Calculated properties

At the DFT-r2SCAN level, DyMn12 (I-4m2) shows a free-carrier plasma frequency of 1.22 eV, an rms electron group velocity at EF of 1.72 ×10⁵ m/s, a ρλ of 60.8 ×10⁻¹⁶ Ω m², a lowest free-carrier plasma energy of 0.81 eV, a maximum plasma energy ħω_p of 1.79 eV and a figure of merit ρλ along the optimal transport axis of 28.9 ×10⁻¹⁶ Ω m². At the DFT-r2SCAN level, Pd4VNb (C2/m) shows a free-carrier plasma frequency of 3.02 eV, an rms electron group velocity at EF of 3.30 ×10⁵ m/s, a ρλ of 19.7 ×10⁻¹⁶ Ω m², a lowest free-carrier plasma energy of 2.58 eV, a maximum plasma energy ħω_p of 3.40 eV and a figure of merit ρλ along the optimal transport axis of 15.4 ×10⁻¹⁶ Ω m². According to DFT-r2SCAN, Ti6Si2P (P-62m) has a free-carrier plasma frequency of 2.37 eV, an rms electron group velocity at EF of 3.21 ×10⁵ m/s, a ρλ of 28.9 ×10⁻¹⁶ Ω m², a lowest free-carrier plasma energy of 1.68 eV, a maximum plasma energy ħω_p of 3.35 eV and a figure of merit ρλ along the optimal transport axis of 14.5 ×10⁻¹⁶ Ω m². At the DFT-r2SCAN level, Rh3La2Si (R-3m) shows a free-carrier plasma frequency of 4.52 eV, an rms electron group velocity at EF of 5.68 ×10⁵ m/s, a ρλ of 14.1 ×10⁻¹⁶ Ω m², a lowest free-carrier plasma energy of 4.03 eV, a maximum plasma energy ħω_p of 5.36 eV and a figure of merit ρλ along the optimal transport axis of 10.7 ×10⁻¹⁶ Ω m². According to DFT-r2SCAN, ZrTi2AgN (P4/mmm) has a free-carrier plasma frequency of 2.65 eV, an rms electron group velocity at EF of 3.15 ×10⁵ m/s, a ρλ of 23.6 ×10⁻¹⁶ Ω m², a lowest free-carrier plasma energy of 2.33 eV, a maximum plasma energy ħω_p of 2.80 eV and a figure of merit ρλ along the optimal transport axis of 20.9 ×10⁻¹⁶ Ω m². At the r2SCAN+U level, UNiBi2O8 (Cmmm) shows a free-carrier plasma frequency of 1.15 eV, an rms electron group velocity at EF of 2.10 ×10⁵ m/s, a ρλ of 91.6 ×10⁻¹⁶ Ω m², a lowest free-carrier plasma energy of 0.69 eV, a maximum plasma energy ħω_p of 1.61 eV and a figure of merit ρλ along the optimal transport axis of 62.2 ×10⁻¹⁶ Ω m². According to DFT-r2SCAN, Ca3Ni4Sn4 (I-43m) has a free-carrier plasma frequency of 2.68 eV, an rms electron group velocity at EF of 2.84 ×10⁵ m/s, a ρλ of 26.3 ×10⁻¹⁶ Ω m² and a current spin polarization of 82 %. According to r2SCAN+rVV10, Bi2La4SbAs (P2/m) has a free-carrier plasma frequency of 0.95 eV, an rms electron group velocity at EF of 3.82 ×10⁵ m/s, a ρλ of 222 ×10⁻¹⁶ Ω m², a lowest free-carrier plasma energy of 0.90 eV, a maximum plasma energy ħω_p of 1.03 eV and a figure of merit ρλ along the optimal transport axis of 194 ×10⁻¹⁶ Ω m². At the DFT-r2SCAN level, Au5Ba6Ge (Cmmm) shows a free-carrier plasma frequency of 2.54 eV, an rms electron group velocity at EF of 3.15 ×10⁵ m/s, a ρλ of 26.1 ×10⁻¹⁶ Ω m², a lowest free-carrier plasma energy of 2.13 eV, a maximum plasma energy ħω_p of 2.79 eV and a figure of merit ρλ along the optimal transport axis of 21.8 ×10⁻¹⁶ Ω m². At the r2SCAN+rVV10 level, ScBaSb (I4/mmm) shows a free-carrier plasma frequency of 1.77 eV, an rms electron group velocity at EF of 2.48 ×10⁵ m/s, a ρλ of 42.7 ×10⁻¹⁶ Ω m², a lowest free-carrier plasma energy of 0.75 eV, a maximum plasma energy ħω_p of 2.10 eV and a figure of merit ρλ along the optimal transport axis of 31.0 ×10⁻¹⁶ Ω m². According to DFT-r2SCAN, Ag4SbTe (P4/mmm) has a free-carrier plasma frequency of 3.61 eV, an rms electron group velocity at EF of 7.69 ×10⁵ m/s, a ρλ of 30.1 ×10⁻¹⁶ Ω m², a lowest free-carrier plasma energy of 2.55 eV, a maximum plasma energy ħω_p of 4.04 eV and a figure of merit ρλ along the optimal transport axis of 24.8 ×10⁻¹⁶ Ω m². At the DFT-r2SCAN level, Ta3NbC (C2/m) shows a free-carrier plasma frequency of 5.09 eV, an rms electron group velocity at EF of 5.11 ×10⁵ m/s, a ρλ of 10.2 ×10⁻¹⁶ Ω m², a lowest free-carrier plasma energy of 3.10 eV, a maximum plasma energy ħω_p of 6.83 eV and a figure of merit ρλ along the optimal transport axis of 5.87 ×10⁻¹⁶ Ω m².